Formula	Symmetry	Theory	Remark	E_f [eV atom⁻¹]	experiment
AlB2N2Sb	P3m1	PET-MAD-S 1.6 (machine-learned potential)	-	-0.05	-
CrNb₄TaC₃	Cm	SevenNet-0 (machine-learned potential)	-	-0.42	-
LaCuN3	R-3m	RPA@r2SCAN	-	0.48	-
BaCa2Zn2MgCd	R3m	PET-OMAD-S (machine-learned potential)	-	-0.13	-
Pd₈Zr	I4/mmm	PBEsol	-	-0.43	-
GaInSb₂	R3̄m	SevenNet-l3i5 (machine-learned potential)	-	0.01	-
VCr2	P21/m	rMS-RPBEl	doubtful: it includes the strain energy of another functional's geometry	0.04	-
Fe7Co	Fm-3m	r2SCAN	-	0.09	-
Ga₆NiLi	P4/mmm	r2SCAN	-	-0.21	-
CrInO₂	C2/m	MS-B86bl	doubtful: it includes the strain energy of another functional's geometry	-1.55	-
NbZrPt2S8	C2/m	rev-vdW-DF2	doubtful: it includes the strain energy of another functional's geometry	-0.98	-
Sc₄CSeS₂	P1̄	PET-OMAD-S (machine-learned potential)	-	-1.67	-
ReTi₂SSe₅	Cm	r2SCAN+D3(BJ)	-	-0.92	-
NbScCaBaO₆	R3	SOGGA	doubtful: it includes the strain energy of another functional's geometry	-3.16	-
Mn₃MgTe₄	P4̄3m	BLYP	not the ground state; doubtful: it includes the strain energy of another functional's geometry	-0.43	-
Sn₄MnNi₃La₂	P4̄m2	MS-B86bl	not the ground state; doubtful: it includes the strain energy of another functional's geometry	-0.57	-
Cu₂Y₂S₅	P4₂/m	PBEsol	-	-1.17	-
Mo₅VGe₂	P4̄m2	TM	-	-0.32	-
Pt₂SnNbS₈	P2/m	HSE06	doubtful: it includes the strain energy of another functional's geometry	-0.56	-
bromide of Millon's base (Hg₂NBr)	-	PBEsol	-	0.10	Hg2NBr (phase not stated): formation enthalpy = 15 kcal/mol, or 0.163 eV/atom
K2AgCoCl6	P-3m1	PBEsol	-	-1.15	-
Mo₂C	I4/mcm	PET-OMAD-S (machine-learned potential)	-	0.09	Mo2C (phase not stated): formation enthalpy = -10.9 kcal/mol, or -0.158 eV/atom (298 K)
C₂₁H₁₂OS₂	P2/c	r2SCAN+D3(BJ)	-	-0.03	-
ScO2	P42/mnm	HSE06	-	-2.38	-